PBEsol run on Zr₃TeS₅, ultrathin sheet (remark: doubtful: the cell and its end members may not have kept one structure) finished: mixing energy relative to isostructural ZrTe₂ and ZrS₂ sheets = 2.836 meV atom⁻¹